Q: What does r2SCAN+rVV10 give for the orthorhombic PtSi(101)/δ-Ni2Si(101) interface, fit 2?
A: The work of separation is 3.64 J/m², the shortest distance across is 2.27 Å and the contact potential is 0.0891 eV.

Task: estimate the r²SCAN result for a (110)-oriented zirconium monotelluride surface [I4_1md, tetragonal].
Answer: work function 3.42 eV

Q: What does r²SCAN give for Nb3In [P4/mmm]?
A: The formation energy is -0.09 eV/atom.

Task: estimate the r2SCAN+rVV10 result for Hf(0001) in contact with orthorhombic perovskite-type LaScO3(100) (remark: this method failed a lab check: a work of adhesion's change between two substrates).
Answer: work of separation 2.16 J/m², work of adhesion (at most twice the metal's surface energy) 2.16 J/m² and contact angle 90.2 degrees

Task: estimate the r²SCAN result for the (001) surface of CoNi [Pmma].
Answer: work function 4.82 eV

Q: What does r2SCAN+rVV10 give for P63/mmc BN(0001) on R-3m MgAl2Se4(0001)?
A: The work of separation is 0.275 J/m², the shortest distance across is 3.58 Å and the interface dipole is -0.123 eV.

Task: estimate the r²SCAN result for Hf3Ca2O8 [C2/m, monoclinic].
Answer: bulk modulus 126 GPa

Q: What does r²SCAN give for ZnRuHf2 [Fm-3m, cubic] (partner: sapphire(0001))?
A: The work of adhesion to sapphire(0001) by r2SCAN is 3.28 J/m².

Q: What does r²SCAN give for Nb9AuIn [I4mm]?
A: The shear modulus is 39 GPa and the Young's modulus is 109 GPa.

Q: What does r2SCAN+rVV10 give for the cubic NaCl(100)/δ-ZnCl2(100) interface, fit 2?
A: The work of separation is 0.377 J/m², the shortest distance across is 2.36 Å and the interface dipole is -1.58 eV.

Q: What does r2SCAN+rVV10 give for the orthorhombic Cr3C2(001)/orthorhombic SrSnO3(001) interface, fit 2?
A: The shortest distance across is 1.77 Å and the interface dipole is 0.401 eV.

Task: estimate the r2SCAN+rVV10 result for the orthorhombic Pd7Se4(110)/hexagonal ZnO(10-10) interface (remark: this method failed a lab check: work of separation).
Answer: work of separation 1.32 J/m²

Q: What does r2SCAN+rVV10 give for the cubic YZn(110)/orthorhombic AlGaN2(100) [wurtzite (11-20)] interface?
A: The shortest distance across is 2.17 Å and the interface dipole is -0.784 eV.

Q: What does r2SCAN+rVV10 give for the rock-salt NaI(100)/wurtz-stannite Cu2ZnSiS4(110) interface?
A: The work of separation is 0.246 J/m², the shortest distance across is 2.75 Å and the interface dipole is -0.359 eV.

Task: estimate the r²SCAN result for Sc4ZnN3 [P6_3/mmc, hexagonal].
Answer: bulk modulus 138 GPa

Task: estimate the r²SCAN result for an Y3Si5/Si(110) stack, with Li segregation.
Answer: interface energy 0.708 J/m²